At the HISS level, a C vacancy with added H near the interface of SiO2 on the polar faces of 4H-SiC (3.8 Å into the 4H-SiC from interface 1, the Si face, (0001), of 4H-SiC against SiO2) (remark: one site in one model; the passivant doesn't stay bonded at the defect; the same calculation in HSE06 missed its lab check) shows a position of the 0/-1 charge transition level relative to the valence-band maximum of 4H-SiC of 2.69 eV.